Calculated properties

According to LAK ΔSCF on r²SCAN geometries, an In atom (with a share of the trapped electrons; neighbours O at 2.15, 2.18 and 2.19 Å; nearest metal Ga at 2.77 Å; 1.6 Å from the defect) at an O vacancy (charge 0; the missing O was bonded to 1 In and 1 Ga; nearest metals In at 1.6 Å, Ga at 1.6 Å, In at 3.2 Å, Zn at 3.6 Å and Ga at 3.8 Å) in low-density amorphous InGaZnO4 (4.75 g/cm³) (remark: not checked against measurements; a learned potential made the glass) has an In 3d BE shift vs. mean In BE of the defect-free film of 0.24 eV.
According to transition-state theory on optB88-vdW//r²SCAN+rVV10, tricarbonyl(cycloheptatriene)molybdenum adsorbed on a full inhibitor layer of butanal (bound by butanal → C4H7O* + ½ H2; 5.9 per nm²) on bare Mo(110) (1.54 nm² cell) (remark: not checked against measurements; with estimated vibrations) has a log10 of the molecular desorption rate constant in s⁻¹ at 150 °C of 10.8, a log10 of the molecular desorption rate constant in s⁻¹ at 250 °C of 12.2 and a log10 of the molecular desorption rate constant in s⁻¹ at 350 °C of 13.1.
According to HSE06 on r²SCAN geometries, an O atom (bonded to 3 Ga; 3.07 Å from the defect) at interstitial H (charge -1; as a hydroxyl; nearest metals Zn at 2.4 Å, Zn at 2.5 Å, Zn at 2.6 Å, Zn at 2.8 Å and Ga at 2.8 Å) in amorphous oxide of Ga and Zn in the atomic ratio 2:1 (remark: such values missed their lab check; a learned potential made the glass; metals trap two of the electrons, and in HSE06 such forms are almost never as stable as charge +1; includes a lasting rearrangement of the glass) has a ¹⁷O quadrupolar coupling constant C_Q of 3.70 MHz.
According to harmonic transition-state theory on rev-vdW-DF2, the reaction CH2CC* + O* → CHCC* + OH* on Co(0001) (remark: this method missed its lab check on barriers) has a lg(kf/s⁻¹) at 200 °C, site-normalised, unit coverages of 0.6, a lg(kf/s⁻¹) at 300 °C, site-normalised, unit coverages of 2.8, a lg(kf/s⁻¹) at 400 °C, site-normalised, unit coverages of 4.3 and a log10 of the site-normalized backward rate constant in s⁻¹ at unit coverages, 300 °C of 6.1.
According to r²SCAN with HSE06 band edges, Ru_B in zinc-blende BP (remark: such peaks were too low in GaN) has a PL peak position for radiative hole capture by the 0 charge state of 0.98 eV.
At the rev-vdW-DF2 level, an ordered monolayer of the phosphonic acid C18H39O3P (R-PO(OH)2 → RPO3H* + H*, R = octadecyl, H* on a surface anion) on bare rutile SnO2(110) (2.33 molecules per nm², 1 per cell) (remark: not checked against measurements; sensitive to the slab's thickness; protons moved, so the layer isn't quite the equation's product) shows a grafting energy per molecule from the vapour onto the ungrafted surface (favourable when negative) of -5.06 eV and a ΔE_rxn per unit area (vs uncoated surface + gas, negative if exothermic) of -11.8 eV/nm².
At the r²SCAN+rVV10 level, NiAl (110) surface, bare before adsorption, with 8.7 × 10¹⁴ N atoms/cm² adsorbed (lateral cell area of 0.92 nm²) (remark: a rebuilt layer, which a real surface needn't reach; from a provisional projection; r2SCAN+rVV10's magnetism here may be an artefact; this coverage is unstable against its neighbours, or a lower structure was missed) shows an ICOHP_avg,before of retained Ni–Al back bonds for surface Ni that ends up bonded to 1 added N of -1.40 eV and an avg. ICOHP (Ni–Al back bonds, intact), after modification, surface Ni bound to 1 added N of -1.27 eV.
At the LAK + Boltzmann transport with a constant relaxation time level, HfWSi (#62) (r2SCAN-optimized geometry with lattice parameters b < a < c) (remark: the same calculation in r2SCAN missed its lab check on Hall coefficients for a constant mean free path; a component's sign depends on the scattering that is assumed) shows an ordinary Hall effect (OHE) coefficient in a weak a-axis magnetic field at 295 K (negative for electrons) of -1.27 ×10⁻¹⁰ m³/C, a low-field Hall coefficient R0 for H ∥ b at T = 295 K of -6.87 ×10⁻¹⁰ m³/C, a low-field ordinary Hall coeff. (295 K, B ∥ c, n-type negative) of 1.06 ×10⁻¹⁰ m³/C and a direction-averaged ordinary low-field Hall coefficient RH at 295 K (negative for electrons) of -2.36 ×10⁻¹⁰ m³/C.
According to r²SCAN+rVV10, AlMe2Cl adsorbed on bare Ru(0001) (coverage 0.99 per nm², reacted: split into AlCH3 (on Ru), CH3 (on Ru) and Cl (on Ru), 1 Al-C and 1 Al-Cl bonds opened) (remark: this method missed its lab check; counts from the monomer, though the vapour can be largely dimers; other products may be lower) has a ΔE_ads, reactive, from the gas phase (exothermic < 0) of -3.21 eV.
At the HSE06 on r²SCAN geometries level, an In atom (bonded to 6 O; 2.74 Å from the defect) at interstitial H (charge -1; as a hydroxyl; nearest metals Zn at 2.3 Å, Zn at 2.6 Å, Zn at 2.6 Å, In at 2.7 Å and Ga at 3.0 Å) in amorphous 5:1:3 indium-gallium-zinc oxide (remark: such values missed their lab check, which had only other elements; a learned potential made the glass; it may ionize in a larger cell; metals trap two of the electrons, and in HSE06 such forms are almost never as stable as charge +1) shows a ¹¹⁵In NQCC (C_Q) of -54 MHz.
At the r²SCAN+rVV10 level, one He atom in amorphous SiCN:H dielectric whose H atomic fraction is 39% (represented by Si36N22C28H54) (at rest in the lowest-energy site of one cell, centered 2.29 Å from the nearest atom of the pristine glass, shortest contact He–H 2.30 Å) (remark: the glass is a bond-switching model) shows a guest harm. vib. freq. (highest, glass fixed) of 120 cm⁻¹, a 2nd highest harmonic normal-mode frequency of the gas species with the glass network fixed of 100 cm⁻¹ and a 3rd highest harmonic frequency of the guest (host atoms fixed) of 90 cm⁻¹.
According to r2SCAN, F_i in polar orthorhombic HfO2 (#29) (minimum-energy geometry along the jump path) (remark: not checked against measurements) has a trace of the relaxation volume tensor for q = -1, EF at the VBM of 6.4 Å³ and a defect relaxation volume in charge state -1 at EF = E_CBM of 4.6 Å³.
According to scalar-relativistic ωB97M-V, the helium–zinc neutral-atom pair in isolation (energy: CM frame, scattering: classical, potential: repulsive part, state: lowest found) (remark: not checked against measurements) has a MTCS at 100 eV of 1.25 Å², a MTCS at 300 eV of 0.586 Å², a MTCS at 1000 eV of 0.230 Å² and a MTCS at 3000 eV of 0.0831 Å².
At the B3LYP-D4/C-PCM level, the second intermediate in the aqueous cleavage of the B-O bond of B(OH)2-OSi(OH)3 (a cluster model of borosilicate glass) by NH3 (3 further explicit waters, etchant at 1 mol/L, associative path; at this point: adduct) shows a B–O distance to the leaving group of 1.573 Å, a B–N distance to the incoming group of 1.602 Å and an angle between the newly formed bond and the leaving-group bond of 104 degrees.
According to transition-state theory on optB88-vdW//r²SCAN+rVV10, the reaction C10H23OSi* + H* → C10H24OSi at a full inhibitor layer of (dimethylamino)dimethyl(octyl)silane (bound by SiMe2(nOct)(NMe2) + H* → SiC10H23* + C2H7N; 2.7 per nm²) on amorphous Al2O3 with 7.2 OH/nm² (lateral cell area: 1.11 nm²) (remark: r2SCAN+rVV10 missed its lab check on layers' densities and losses; one patch of a glass that a learned potential made; the slab has a lower form) has an Ea for desorption of the gaseous product (Arrhenius, 250 °C) of 2.03 eV and a log10 k_des (k_des in s⁻¹) for the gaseous product at 250 °C of 1.3.
According to B2GP-PLYP-D3(BJ)//ωB97X-D3(BJ), the gas-phase dissociative electron attachment e⁻ + SiHFI → SiFI + H⁻ (remark: not checked against measurements) has a thermochemical onset at 0 K of 1.43 eV.
According to B2GP-PLYP-D3(BJ)//ωB97X-D3(BJ), the gas-phase dissociative electron attachment e⁻ + CH2FCH=CH2 → allyl + F⁻ (parent molecule: 3-fluoropropene, allyl: allyl radical) (remark: not checked against measurements) has a thermochemical onset at 0 K of 0.73 eV.
At the ωB97M-V/SMD//B3LYP-D4 with 12 explicit outer waters level, [Cu(C3H6NO2)(H2O)] (solvent: water) (T-shaped, singlet, ligand bound by 1 amine N and 1 carboxyl O; ligand, in any protonation state: L-alaninate) shows a total IAO charge of the explicit outer hydration shell of -0.04 e.
According to rev-vdW-DF2//r²SCAN+rVV10, the reaction Ru(tmm)(CO)3 → Ru(tmm)(CO)2* + CO* (Ru(tmm)(CO)3 = tricarbonyl(trimethylenemethane)ruthenium) at a full inhibitor layer of methanesulfonic acid (bound by MeSO3H → CH3SO3* + ½ H2; 5.4 per nm²), less one molecule per cell, on bare Cu(111) (1.48 nm² cell) (remark: not checked against measurements; from a constrained structure, not a true saddle; the inhibitors move aside, over an unknown barrier; the reference layer relaxed to a lower form) has a saddle-point energy relative to the isolated reactants of 1.83 eV, an ETS − EIS, with the adsorbed state as initial state (IS) of 2.27 eV and an inhibitor-induced shift in transition-state energy (inhibited minus uninhibited surface, each at its best site) of 1.90 eV.
At the CCSD(T)//ωB97X-D3(BJ) level, the gas-phase dissociation GaH2(PH3) → GaH2 + PH3 (remark: not checked against measurements) shows a bond strength (BDE, 0 K) of 0.45 eV.
At the r²SCAN + transition-state theory with r²SCAN vibrations level, LuSi (#63) (at stoichiometry) (remark: this method missed its lab check on diffusion in compounds; a lower path may exist) shows an Ea of the formula-unit net-transport diffusivity (not tracer) at 300 °C, ∥ b of 5.08 eV, a log10 of the mass-transport (not tracer) diffusion coefficient of whole formula units in cm²/s at 100 °C along the b axis of -67.7, a log10 of the mass-transport (not tracer) diffusion coefficient of whole formula units in cm²/s at 300 °C along the b axis of -43.7, a log10 of the mass-transport (not tracer) diffusion coefficient of whole formula units in cm²/s at 400 °C along the b axis of -37.1, a frequency factor of the diffusion coefficient for net transport of entire formula units in the b direction (not tracer diffusion) of 8 cm²/s and an activation volume of the effective mass-transport diffusion coefficient of complete formula units, non-tracer, ∥ b of 1.51 atomic volumes.
At the rev-vdW-DF2 level, cyclo[CH(SiI2)CHCHCHCH]* ⟶ (Cp)* + SiI2* on CoSi2(111) with Si termination shows a Si-C bond length in the transition state (breaking bond) of 2.46 Å, a TS imaginary mode frequency with a frozen slab (absolute value) of 206 cm⁻¹, a net Bader charge of the adsorbate at the transition state of -0.64 e and a ZPE correction to the forward barrier of -0.06 eV.
According to optB88-vdW//rev-vdW-DF2, the reaction HF* → F* + H* on Si-terminated C54-TiSi2(111) (remark: not checked against measurements) has a reaction energy E_rxn, non-interacting separate adsorbates of -1.24 eV.
According to LDA, (Ca, Si)-codoped w-AlN with Ca on 8.33% and Si on 8.33% of cation sites ((0001) monodomain film, in-plane biaxial strain -2%, a single quasi-random Al40Ca4Si4N48 configuration) (remark: not checked against measurements) has an elastic tensor component C11 of 377 GPa, an elastic tensor component C12 of 160 GPa, an elastic tensor component C13 of 120 GPa, an elastic tensor component C33 of 373 GPa and an elastic tensor component C44 of 89 GPa.
According to r²SCAN+rVV10, a surface Si atom (bonded to 3 O, and to O of the adsorbate; 1.4 Å below the adsorbate-free surface's top heavy atom) beside the adsorbed product of the step OH* + CF3COOH → O2CCF3* + H2O on α-cristobalite SiO2(101) surface with 4.9 single silanol groups per nm² (θ = 0.61 nm⁻²) (remark: the product may have lower forms) has a d_min(Si–O) of 1.60 Å, a largest bond length d(Si–O) of 1.61 Å and a Si–O bond length to the adsorbate of 1.67 Å.
At the HSE06 level, an O vacancy with added N near the interface of orthorhombic Hf0.5Zr0.5O2(100) on amorphous SiO2 (0.7 Å beyond interface 1, inside orthorhombic Hf0.5Zr0.5O2) (remark: one site in one model) shows a net magnetic moment (spin only) in charge state +3 of 0.00 Bohr magnetons, a N–O bond length, the shortest bond of the N atom, in charge state +3 of 1.418 Å and an intrinsic atomic orbital charge, N atom, q = +3 of -0.15 e.
According to optB88-vdW//rev-vdW-DF2, CH2CF2* → CHCF2* + H* on Ir(111) (remark: the same calculation in rev-vdW-DF2 missed its lab check) has a forward barrier Ea,fwd, referenced to the adsorbed reactant of 0.46 eV and a saddle-point energy with respect to the gaseous reactant of -0.99 eV.
According to HSE06 on r²SCAN geometries, an H atom (neighbours Zn at 1.60 Å (which has 3 O), Zn at 1.82 Å (4 O); nearest O at 2.67 and 2.81 Å) at an O vacancy holding one H (charge +1; as H on metal; the missing O was bonded to 2 In and 2 Zn; nearest metals Zn at 1.8 Å, Zn at 2.3 Å, In at 2.5 Å, In at 2.6 Å and Zn at 2.8 Å) in amorphous oxide of In and Zn in the atomic ratio 1:3 (remark: such values missed their lab check, which had only other elements; a learned potential made the glass) has a ²H quadrupole coupling constant C_Q of 0.046 MHz and an electric field gradient asymmetry parameter of 0.82.
At the PBEsol level, the band of the Si-H stretch of SiH bonded to three Si (one mode per cell) at the reacting site after the step GeH4(g) → GeH3* + H* (at the two atoms of one dimer (bare Si and bare Si)) on silicon (001) (clean, 2x1 reconstruction) (lateral cell size 2.4 nm²) (remark: the product may have lower forms) shows a harmonic frequency of 2088 cm⁻¹.
At the B2GP-PLYP-D3(BJ)//ωB97X-D3(BJ) level, the gas-phase dissociation SnCl2(OtBu) → SnCl2 + OtBu (remark: not checked against measurements) shows a bond strength (BDE, 0 K) of 1.46 eV.
At the ωB97M-V/SMD//B3LYP-D4 level, the first transition state in the aqueous cleavage of the Si-H bond of Si(BH3⁻)(SiH3)(OH)-H (a cluster model of silicon with boron) by F⁻ (3 further explicit waters, etchant at 1 mol/L, associative path; at this point: Si-F forms) (remark: continuum solvation is poor at so high a charge) shows a Wiberg bond order between the central Si and the leaving H of 0.73, a central Si atomic charge (IAO) of 0.89 e, an IAO-derived partial atomic charge on the H being displaced of -0.31 e and a Wiberg bond index (WBI) for the incipient Si–F bond of 0.20.
According to scalar-relativistic r²SCAN, the scandium–lead neutral-atom pair in isolation (putative electronic ground state) has a highest occupied molecular orbital (HOMO) energy at r = 0.3 Å of -4.83 eV, a highest occupied molecular orbital (HOMO) energy at r = 0.35 Å of -4.52 eV, a highest occupied molecular orbital (HOMO) energy at r = 0.4 Å of -2.81 eV, a highest occupied molecular orbital (HOMO) energy at r = 0.45 Å of -3.15 eV, a highest occupied molecular orbital (HOMO) energy at r = 0.5 Å of -2.91 eV and a highest occupied molecular orbital (HOMO) energy at r = 0.6 Å of -3.28 eV.